C54 titanium disilicide(001) surface (space group Fddd, No. 70), 8.4 Å film by optB86b-vdW (remark: doubtful: it includes the strain energy of another functional's geometry) => surface energy 2.17 J/m2
trigonal Co2AlSi2(10-10) surface (space group P-3m1, No. 164), 10.2 Å film by DFT (PBE) => surface energy 2.19 J/m2
rhombohedral Lu4IrCuZn2(10-10) surface (space group R-3m, No. 166), 6.9 Å film by r2SCAN+D3(BJ) (remark: doubtful: it includes the strain energy of another functional's geometry) => surface energy 1.74 J/m2
hexagonal WTiSi2(010) surface (space group P-6m2, No. 187), 5.9 Å film by r2SCAN meta-GGA (remark: doubtful: it includes the strain energy of another functional's geometry) => surface energy 2.11 J/m2
CuInSTe (space group R3m), (11-20) surface, 8.4 Å film by vdW-DF-cx (remark: doubtful: it includes the strain energy of another functional's geometry) => surface energy 0.40 J/m2
monoclinic hafnium diselenide(001) surface (space group P2_1/c, No. 14), 9.7 Å film by DFT (PBEsol) => surface energy 0.74 J/m2
rhombohedral ordered Sc0.5Ga0.5N(11-20) surface (space group R-3m, No. 166), 9.3 Å film by DFT (PBEsol) => surface energy 2.26 J/m2
BaGe3 (space group P63/mmc), (10-11) surface, 3.8 Å film by DFT (PBEsol) => surface energy 0.56 J/m2
monoclinic CoNi2Al3(010) surface (space group P2_1/m, No. 11), 4.0 Å film by DFT-LDA (remark: doubtful: it includes the strain energy of another functional's geometry) => surface energy 2.25 J/m2
tetragonal Nb3B2(100) surface (space group P4/mbm, No. 127), 9.3 Å film by DFT (PBEsol) (remark: doubtful: it includes the strain energy of another functional's geometry) => surface energy 3.41 J/m2
ZnWO4 (space group P2/c), (001) surface, 7.4 Å film by optB88-vdW (remark: doubtful: it includes the strain energy of another functional's geometry) => surface energy 1.28 J/m2
Al5InSb6 (space group P31m), (10-10) surface, 13.1 Å film by MACE-MPA-0 (machine-learned potential) => surface energy 0.45 J/m2
tetragonal In2Ga(001) surface (space group I4/mmm, No. 139), 18.9 Å film by DFT (PBE) (remark: doubtful: it includes the strain energy of another functional's geometry) => surface energy 0.31 J/m2
FeCo2Pt3 (space group C2/m), (010) surface, 3.8 Å film by DFT (PBE) => surface energy 2.06 J/m2
tetragonal LaNi2Si2(100) surface (space group I4/mmm, No. 139), 6.1 Å film by DFT (PBEsol) => surface energy 1.63 J/m2
trigonal ordered In0.5Al0.5P(11-20) surface (space group P3m1, No. 156), 6.0 Å film by DFT (PBEsol) => surface energy 0.77 J/m2